Computed values

## TiCoNi2Si4 (Pm)
PET-OMat-S (machine-learned potential) results
bulk modulus: 144 GPa

## LiCaBi (F-43m)
DFT (LDA) results
bulk modulus: 32 GPa

## yttrium tantalate (I4_1md)
SevenNet-0 (machine-learned potential) results
bulk modulus: 171 GPa

## Ga5AlN6 (R3)
PET-OMat-S (machine-learned potential) results
bulk modulus: 172 GPa

## GaAl11 (Amm2)
PET-MAD-S 1.6 (machine-learned potential) results
bulk modulus: 82 GPa

## AgInFe2Te4 (I-42m)
MACE-MPA-0 (machine-learned potential) results
bulk modulus: 43 GPa

## CoAuSn2 (P-3m1)
DFT-PBE results
bulk modulus: 99 GPa

## rutile HfO2 (P42/mnm)
DFT-PBE results
remark: doubtful
bulk modulus: 213 GPa
measured: HfO2 (PbCl2 type, Pnma): bulk modulus 340 GPa

## Co3NiSb3As5 (Pm)
PET-OMat-S (machine-learned potential) results
bulk modulus: 108 GPa

## Ru2Co3Zn5 (P-6m2)
SevenNet-0 (machine-learned potential) results
bulk modulus: 109 GPa

## Ir3Pb2Se2 (R-3m)
MACE-MPA-0 (machine-learned potential) results
remark: doubtful: it relaxed to a cell whose proportions differ from the given one's by over 8%
bulk modulus: 73 GPa

## scandium monoselenide (Fm-3m), keeping the YSe lattice
PET-OMat-S (machine-learned potential) results
bulk modulus: 39 GPa